Simulation summary

1. rhombohedral ZrNbO4 (R-3m), uniaxially strained by -0.75% along [11-20]: DFT (PBE) calculated bandgap 0.00 eV
2. Si3GeN4SeO (P1), P1 order with 54% unlike pairs: DFT (PBEsol) cell length a 4.908 Å, b lattice parameter 5.553 Å, unit-cell edge length c 5.644 Å, density 3.818 g cm⁻³, nearest-neighbor distance averaged over all atoms 1.766 Å
3. orthorhombic SnSi2Ge3 (Imm2), uniaxially strained by -2% along [010]: DFT (PBEsol) mean atomic volume 23.1 A^3/atom
4. Cs2FeGaS4 (C2), +1.5% biaxial strain in the (001) plane: r2SCAN meta-GGA maximum spin magnetic moment on a single atom 3.629 Bohr magnetons
5. rhombohedral LiNO3 (R-3c), uniaxially strained by +1% along [11-20]: PET-MAD-S 1.6 (machine-learned potential) mean atomic volume 9.5 A^3/atom
6. cubic Ba2SnPbO6 (Fm-3m), (110) biaxial strain, ε = -1.6%: CHGNet 0.3.0 (machine-learned potential) mean atomic volume 15.4 A^3/atom
7. trigonal ZnSiN2 (P3m1): DFT (PBEsol) (remark: without LO-TO splitting) highest optical phonon frequency at Γ 1000 cm⁻¹
8. Na3As-type Na3Sb, at 2 GPa: HSE06@PBE calculated bandgap 1.28 eV; vs lab value: Na3Sb (hexagonal, P63/mmc): band gap = 1.1 eV (n-type photocathode)
9. orthorhombic ZrGe2SiO8 (Cmmm), (001) biaxial strain, ε = +0.8%: DFT (PBEsol) cell length a 6.267 Å, b lattice parameter 6.473 Å, unit-cell edge length c 5.885 Å, density 5.460 g cm⁻³, nearest-neighbor distance averaged over all atoms 1.871 Å, shortest Ge–X distance (X in the first shell) 1.916 Å
10. VN (P63/mmc), +1% biaxial strain in the (0001) plane: PET-OMat-S (machine-learned potential) (remark: without LO-TO splitting) highest optical phonon frequency at Γ 669 cm⁻¹
11. trigonal ordered Sn0.125Si0.875 (P3m1): r2SCAN meta-GGA density of states N(E) averaged over approximately E_F ± 0.2 eV 0.065 states/eV per atom
12. quartz-type GaAsO4, (11-20) biaxial strain, ε = -1.5%: DFT-LDA conduction-band effective mass 0.45 m_e